Calculations on BaPbTi2O6 (No. 99) (temperature: 300, bands: hse06, carriers: holes, doping: 19) with AMSET (r²SCAN's bands fitted to HSE06's, with spin-orbit coupling) yield a thermoelectric power from AMSET for 10¹⁹ holes/cm³ at 300 K of 176 μV K⁻¹, a p-type PF_max (AMSET, 300 K) of 4.2 μW/(cm K²) and a maximum p-type thermoelectric figure of merit at 300 K (assumed κL) of 0.12. With AMSET (r²SCAN's bands fitted to HSE06's, with spin-orbit coupling), we obtain for Pb2TeI2 (R-3m) (temperature: 300, bands: hse06, carriers: holes, doping: 19) a thermoelectric power from AMSET for 10¹⁹ holes/cm³ at 300 K of 143 μV K⁻¹. Calculations on CuZn2AlS4 (No. 121) (temperature: 300, bands: hse06, carriers: holes, doping: 19) with AMSET (r²SCAN's bands fitted to HSE06's, with spin-orbit coupling) yield a thermoelectric power from AMSET for 10¹⁹ holes/cm³ at 300 K of 344 μV K⁻¹, a p-type PF_max (AMSET, 300 K) of 15.0 μW/(cm K²) and a maximum p-type thermoelectric figure of merit at 300 K (assumed κL) of 0.26. With AMSET (r²SCAN's bands fitted to HSE06's, with spin-orbit coupling), we obtain for ZnBe4S5 (No. 4) a thermoelectric power from AMSET for 10¹⁹ holes/cm³ at 300 K of 318 μV K⁻¹, an AMSET hole mobility along the second-best axis at 300 K of 58 cm² V⁻¹ s⁻¹, a polar optical phonon scattering rate of holes in the pure crystal at 300 K of 27.8 per ps and a fraction of hole scattering due to polar phonons in the pure crystal at 300 K of 84 %. With AMSET in r²SCAN with spin-orbit coupling, we obtain for CaHfBr6 (No. 162) a thermoelectric power from AMSET for 10¹⁹ holes/cm³ at 300 K of 404 μV K⁻¹. With AMSET in r²SCAN, we obtain for LiBeSi2P (No. 156) (temperature: 300, carriers: holes, doping: 19) a thermoelectric power from AMSET for 10¹⁹ holes/cm³ at 300 K of 272 μV K⁻¹.